Calculated properties

Within HSE06 on r2SCAN+rVV10 geometries, Al:Hf0.5Zr0.5O2 in the antipolar Pbca phase, 12.5 cation% Al, with compensating V_O on 3.12% of O sites (on a (111) polar-phase template at -2% epitaxial strain, in its own energetically favored orientation, one Hf14Zr14Al4O62 quasirandom configuration) (remark: not checked against measurements; the monoclinic phase is strongly distorted) is found to have an energy relative to the monoclinic film of 47.1 meV per formula unit. Within HSE06 on r2SCAN+rVV10 geometries, t-phase ZrO2 (P42/nmc) with 6.25% Ca (cation-site basis) and 3.12% compensating O vacancies (O-site basis) (on a (001) polar-phase template at -2% epitaxial strain, in its own energetically favored orientation, one Zr30Ca2O62 quasirandom configuration) (remark: the same calculation in r2SCAN+rVV10 missed its lab check; the monoclinic phase is strongly distorted) is found to have an energy relative to the monoclinic film of -6.3 meV per formula unit.